Sn1 Ti2 in P63/mmc (uniaxial strain ∥ [11-20]: +1.5%) was studied in r²SCAN, where its a equals 4.725 Å, its lattice constant c equals 5.614 Å, its density equals 6.492 g/cm^3, its ⟨d_NN⟩ equals 2.758 Å, its shortest Sn–X distance (X in the first shell) equals 2.733 Å and its longest Sn–neighbour distance in the first coordination sphere equals 3.095 Å. When unstrained Sn1 Ti2 (hP6, P63/mmc) is measured, a = 4.65 Å. Within r²SCAN, O6 Sn1 Ta2 in C2/m ((001) in-plane biaxial strain of -0.8%) is found to have an a of 9.936 Å, a b-axis lattice constant of 3.822 Å, a lattice constant c of 7.502 Å, a density of 7.381 g/cm^3, a ⟨d_NN⟩ of 1.946 Å and a shortest Sn–X distance (X in the first shell) of 2.473 Å.